{"formula": "aqueous cleavage of the Si-H bond of Si-H at a corner of a ten-atom cage cut from silicon and capped with H, as on a (111) face (a cluster model of silicon) by OH⁻", "case": "3 additional explicit water molecules, 1 M etchant, associative mechanism", "xc": "ωB97M-V/C-PCM//B3LYP-D4", "remark": "this method missed its lab check", "G(reactant complex) − G(separated reactants) at 25 °C [kJ/mol]": 39.4, "activation free energy from the separated reactants to the first transition state (Si–O bond formation) at 25 °C [kJ/mol]": 56.6, "free energy of the adduct intermediate relative to the isolated reactants at 25 °C [kJ/mol]": 23.7, "ΔG(TS2) vs. separated reactants (Si-H breaks, 2 H transfers, 25 °C) [kJ/mol]": 90.7, "free energy of the product complex with respect to the isolated reactants at 25 °C [kJ/mol]": -58.1}